DFT results

We ran r2SCAN on the crystalline Ru3Pb/amorphous alumina interface, with 2 interfacial O atoms per nm² (remark: a learned potential made the glass) and found that its work function of the metal surface exposed by separating the interface is 4.502 eV and its W_sep (unrelaxed) is 1.152 J/m2.
When a film of P42/nmc hafnium oxide (100) on P-31m strontium metaantimonate (10-12) is calculated with r2SCAN+rVV10 with HSE06 band edges, the VBO (HfO2 − SrSb2O6) is 0.83 eV and the CBO (HfO2 − SrSb2O6) is 2.28 eV.
We ran r2SCAN+rVV10 on Pmmn Cu3Sn(001)/Cmc21 strontium bismuth tantalate (110) and found that its minimum distance across the interface d_min is 1.93 Å and its interface dipole (ID) is 0.35 eV.
When β-Al1.5In0.5O3/β-Al0.5Ga1.5O3 on β-Ga2O3(−201) is calculated with a dielectric-dependent hybrid with spin–orbit coupling (remark: this method failed a lab check: barrier for holes), the VBO (β-Al1.5In0.5O3 − β-Al0.5Ga1.5O3) is -0.066 eV.
We ran r2SCAN with HSE06 band edges on CaGe on top of 6H-SiC(000-1) (remark: this method failed its lab check) and found that its n-SBH is 2.18 eV and its p-SBH is 0.73 eV.
When Mo0.5W0.5Te2 on MoSe2 is calculated with r2SCAN+rVV10, the interlayer binding energy is 17.39 meV Å⁻², the van der Waals gap is 3.695 Å and the interfacial dipole shift is -0.096 eV.
When Fd-3m Ge(111) on R-3m Sb2Te2Se(0001) is calculated with r2SCAN+rVV10, the minimum distance across the interface d_min is 3.39 Å.
We ran r2SCAN+rVV10 with HSE06 band edges on a film of Pnma yttrium fluoride (101) on P63/mmc indium monoselenide (0001) and found that its VBO (YF3 − InSe) is -4.78 eV and its CBO (YF3 − InSe) is 4.41 eV.
When ZrBi on GaN(000-1) is calculated with r2SCAN with HSE06 band edges (remark: this method failed its lab check), the n-SBH is 0.42 eV and the p-SBH is 2.73 eV.
We ran r2SCAN+rVV10 on F-43m beryllium selenide (110)/Pa-3 zinc diselenide (110) and found that its ideal work of separation (W_sep) is 0.46 J/m2, its minimum distance across the interface d_min is 2.25 Å and its interface dipole (ID) is 0.15 eV.
When hafnium(0001)/nickel disilicide (111) (fluorite structure) is calculated with r2SCAN+rVV10 (remark: this method failed its lab check), the separation work is 3.58 J/m2, the metal–substrate work of adhesion W_a (not exceeding 2σ_metal) is 3.58 J/m2 and the equilibrium contact angle is 49 deg.
When the Fm-3m PtSn2(110)/Pnma NdRhO3(100) contact is calculated with r2SCAN+rVV10 with HSE06 band edges (remark: this method failed a lab check: a barrier's change between two metals on one substrate; 4f levels left out), the n-SBH is 1.15 eV and the p-SBH is 1.11 eV.
We ran r2SCAN+rVV10 with HSE06 band edges on the Pm-3n trimolybdenum silicide (110)/R3m germanium telluride (11-20) contact (remark: this method failed a lab check: a barrier's change between two metals on one substrate) and found that its n-SBH is 0.75 eV.
When ScCu2Ga on top of 4H-SiC(000-1) is calculated with r2SCAN with HSE06 band edges (remark: this method failed its lab check), the n-SBH is 1.17 eV and the p-SBH is 1.97 eV.
We ran r2SCAN with HSE06 band edges on CaAl2 on AlN(0001) (remark: this method failed its lab check) and found that its n-SBH is 2.16 eV and its p-SBH is 3.45 eV.
We ran r2SCAN with HSE06 band edges on Mo3Os on top of InAlP2(001) (remark: this method failed its lab check) and found that its n-SBH is 1.11 eV and its p-SBH is 1.12 eV.